Calculated properties

DFT-PBEsol gives a (010)-oriented AuNaSe2 surface (P21/c) (t_film = 4.2 Å) a surface energy of 0.36 J/m2. hybrid DFT (HSE06) predicts that a (111)-oriented In2NZr6 surface (Fm-3m) (t_film = 5.1 Å) (remark: doubtful: it includes the strain energy of another functional's geometry) has a surface energy of 1.66 J/m2. DFT (r2SCAN) gives BaFe2O6Sr2 (I4/mmm) (remark: not the ground state) a net magnetic moment of 0.86 μB/atom. r²SCAN+rVV10 gives Ni replacing Zn (next to 1 Al, 8 Au and 5 Zn) in AlAu5Zn4 (P4/mmm) (1 out of 16) a density of states within about 0.4 eV of the Fermi level of 0.239 states/eV per atom.